LuCu4Ag (space group F-43m, cubic) | r²SCAN | bulk modulus 126 GPa